DFT results

| compound | space group | case | theory | result | measured |
|---|---|---|---|---|---|
| scheelite-type BaMoO4 | I41/a | gap: HSE06, wavelength: 589, thickness: 500 | r2SCAN+U | computed Kane energy at the minimum direct band gap 0.00 eV | - |
| γ-CuI | F-43m | - | diffusion Monte Carlo on cohesion (with LDA's fixed nodes) | DMC cohesive energy 2.52 eV per atom | cohesive energy 2.65 eV per atom |
| η-Mo3Ni3C | - | - | PBEsol+DMFT at 600 K with a fixed double counting | magnetic-ion contribution to the states at the poorer edge of the DMFT gap (0 if there is no gap or a wide band sets it) 0.00 % | - |
| CrMn2B4 | Immm | - | PBEsol+DMFT at 600 K with a fixed double counting | magnetic-ion contribution to the states at the poorer edge of the DMFT gap (0 if there is no gap or a wide band sets it) 0.00 %; mean persistent Mn moment (DMFT) 1.49 μ_B | - |
| MnFe3Al | P21/c | (010)-oriented surface, another cut of the same face | DFT (r2SCAN) | work function Φ 4.60 eV | - |
| Sc2CoGe2 | C2/m | - | DFT (r2SCAN) | magnetic moment 0.00 Bohr magnetons per atom | - |
| Li4AgF5 | R-3m | - | DFT (r2SCAN) | proportion of the positive part of the thermal expansion coefficient α at 300 K cancelled by phonons with Grüneisen parameter γ < 0, from the r2SCAN functional 0.00 % | - |
| Cs2TeO4 | Pnma | (001)-oriented surface | DFT (r2SCAN) | IP 5.80 eV | - |